DFT results

According to r²SCAN-D4//ωB97X-D3(BJ), gaseous ScCp2H (name: bis(cyclopentadienyl)hydridoscandium) (remark: not checked against measurements) has a vertical IE of 8.24 eV, an adiabatic ionization potential with rearrangement of the cation of 6.76 eV, an adiabatic electron affinity of 0.42 eV and a vertical detachment energy of the anion of 0.44 eV.
At the DFT-r2SCAN level, Cr on Zn's site in MgZnO2 in Pmc21 (an ordered alloy) shows an unpaired electron count at charge +2 of 2, an unpaired electron count at charge +1 of 3, an unpaired electron count at charge 0 of 4, a μ_Cr in the PAW sphere at defect charge state q = +2 of 1.79 Bohr magnetons, a μ_Cr in the PAW sphere at defect charge state q = +1 of 2.56 Bohr magnetons and a μ_Cr in the PAW sphere at defect charge state q = 0 of 3.22 Bohr magnetons.
According to TASK, a Ga vacancy near the GaN(0001)/HfO2 interface (6.1 Å inside GaN from its Ga-polar (0001) interface with HfO2 (interface 1), bonded to 4 N) (remark: one site in one model; the same calculation in HSE06 missed its lab check) has a U_eff = E(q+1) + E(q−1) − 2E(q) at q = -1 of 0.39 eV.
According to ωB97M-V//ωB97X-D3(BJ), the reactant complex of the gas-phase ligand exchange GaH2F + BH3 → GaH3 + BH2F (singlet) (remark: not checked against measurements) has an enthalpy relative to the separated reactants at 298 K of -119.9 kJ mol⁻¹.
According to harmonic transition-state theory on rev-vdW-DF2, the reaction Ni(CH2CHCH2)2* + H* → Ni(CH2CHCH2)* + CH3CHCH2* on Ni/Si-terminated NiSi(010) (axes b < a < c) (remark: this method missed its lab check on barriers; a much lower path may exist; only an estimate, as no saddle converged) has a log10 of the site-normalized forward rate constant in s⁻¹ at unit coverages, 200 °C of -6.7, a log10 of the site-normalized forward rate constant in s⁻¹ at unit coverages, 300 °C of -3.0, a log10 of the site-normalized forward rate constant in s⁻¹ at unit coverages, 400 °C of -0.5 and a log10 of the site-normalized backward rate constant in s⁻¹ at unit coverages, 300 °C of -14.0.
At the r²SCAN+rVV10 level, an O atom (in C4H10AlO4; bonded to C and Al; accepting 2 H bonds from O) of the adsorbed product of the step O-AlMe(OiPr)* + O3 → O-AlMe(OCMe2-OOOH)* (earlier: AlMe2(OiPr) monomer binds at O-H and loses Me as CH4) on hydroxylated α-Al2O3(0001) surface with 15.3 bridging OH groups per nm² (adsorbed at a surface density of 0.73 × 10¹⁴ per cm²) (remark: the product may have lower forms) shows an O-C bond distance of 1.38 Å, an O-Al bond distance of 1.84 Å, a shortest H···acceptor distance among hydrogen bonds accepted from O of 1.74 Å and a height z (z = 0 at the top heavy atom of the adsorbate-free surface) of 2.1 Å.
At the RPBE ΔSCF on r²SCAN+rVV10 geometries level, a C atom (bonded to 3 H and N; one of 6 alike) of intact adsorbed HfCp(NMe2)3 on uncovered (111) face of copper (adsorbed at a surface density of 0.67 × 10¹⁴ per cm²) (remark: not checked against measurements) shows a ΔBE(C 1s) vs. C bonded to 3 H and N in HfCp(NMe2)3(g) (adsorbate-free surface work function added) of -0.47 eV.
At the DD-PBE0 on HSE06 geometries level, a vanadium-for-Si substitution next to a Cl-for-C substitution in 4H-CSi in P6_3mc (4H polytype, charge -1, spin 3/2, on the hexagonal site of C and the hexagonal site of Si, about Cs symmetry, nucleus: Si with 4 C at 1.85 to 1.90 Å, 2.78 Å from the atom with the most spin, mean of 2 alike) (remark: the isotropic part lacks core polarization) shows a ²⁹Si isotropic hyperfine coupling constant of -7.84 MHz and a ²⁹Si anisotropic HFCC A_aniso (A∥ = A_iso + 2A_aniso) of 0.78 MHz.
According to DD-PBE0, interstitial H in amorphous Sn-Zn oxide (Sn:Zn = 1:1) (155-atom sample no. 4) (remark: a learned potential made the glass; not checked against measurements) has a charge transition level ε(+1/-1) below the CBM using the lowest-energy site of each charge state (-1 state restricted to the hydride) of -0.75 eV and a depth of the thermodynamic transition level ε(+1/-1) below the CBM, using the most stable site for each charge of -0.14 eV.
At the r²SCAN+rVV10 level, polar o-Hf0.5Zr0.5O2 with 3.12% of the cations replaced by Zn and 1.56% of the O sites left vacant as compensation ((111) film with εxx = εyy = 0% in the film plane, one Zr16Hf15ZnO63 SQS supercell, homogeneous reversal, former spacer layers carrying the polarization afterwards and former polar layers acting as spacers) shows a volume per cation site (TS) of 33.65 Å3 and a calculated VBM–CBM gap (at the transition state) of 4.27 eV.
According to rev-vdW-DF2, the band of the Si-O stretch of O bonded to Hf and Si (mixed with the Si-O stretch of OH bonded to Si; the lower in wavenumber of 2 such; one mode per cell) at the reacting site before the step (O)2Hf(NEtMe)2* + H2O → (O)2Hf(NEtMe)(OH)* + HNEtMe (earlier: Hf(NEtMe)4 binds at O-H and loses NEtMe as HNEtMe, then the grafted group loses NEtMe as HNEtMe to another O-H) on amorphous SiO2 with 4.1 OH per nm² (1.5 nm² cell) (remark: not checked against measurements; one small patch, and a learned potential made the glass) has an absolute IR intensity A per cell (E-field perpendicular to the surface) of 52 km/mol.
At the DFT-r2SCAN level, an O atom (neighbours In at 2.09 Å (which has 5 O), In at 2.15 Å (6 O), In at 2.18 Å (5 O), In at 2.31 Å (6 O); 2.48 Å from the defect) at an O vacancy (charge +2; the missing O was bonded to 4 In; nearest metals In at 2.1 Å, In at 2.3 Å, In at 2.5 Å, In at 2.6 Å and In at 3.3 Å) in indium zinc oxide (amorphous, 2 In per 1 Zn) (remark: such values missed their lab check; a learned potential made the glass) shows a ¹⁷O QCC (C_Q) of 2.60 MHz and an EFG asymmetry parameter η of 0.86.